CoGaMn₂N [P4/mmm, #123] by PET-OMat-S (machine-learned potential) => bulk modulus B 178 GPa
Co₃Fe₄Pt [Cmmm, #65] by MACE-MPA-0 (machine-learned potential) => bulk modulus B 209 GPa
Mo3Ni [Pm-3m] by PBE => bulk modulus B 241 GPa
AlGaSb₂ [P4̄m2, #115] by PET-OMat-S (machine-learned potential) => bulk modulus B 48 GPa
HfN₃NbTi [P3m1, #156] by PET-OMat-S (machine-learned potential) => bulk modulus B 264 GPa
HgMgO₂ [Pmn2₁, #31] by SevenNet-0 (machine-learned potential) => bulk modulus B 92 GPa
Br₂CsHgI [P4/mmm, #123] by PBE => bulk modulus B 21 GPa
wurtzite SiGe [P63mc] by PBE => bulk modulus B 75 GPa
CdLaLiP₂ [Pmmm, #47] by AM05 => bulk modulus B 70 GPa
BiS₃Sb [R3m, #160] by PBE+D3(BJ) => bulk modulus B 38 GPa
Ge₃Sn [Cm, #8] by PET-OMat-S (machine-learned potential) => bulk modulus B 49 GPa
Fe₂PdPt [Pmmm, #47] by PET-OMat-S (machine-learned potential) => bulk modulus B 161 GPa
rock-salt NZr by PBE+SOC => bulk modulus B 240 GPa; vs experimental value: bulk modulus = 248 GPa
Zn3SeTe2 [I-4m2] by SevenNet-0 (machine-learned potential) => bulk modulus B 46 GPa
CrGa₂Sc [P4/mmm, #123] by MACE-MPA-0 (machine-learned potential) (remark: not the ground state) => bulk modulus B 75 GPa
Lu4Bi3P [Pm-3m], on the lattice of Lu4Sb3P by PBEsol => bulk modulus B 85 GPa